First-principles data

* Ni4CuSb (C2/m): DFT (r2SCAN) minimum Ni–Ni interatomic distance 2.49 angstrom, d$_{NN}$(Ni–Cu) 2.52 angstrom, d$_{NN}$(Ni–Sb) 2.56 angstrom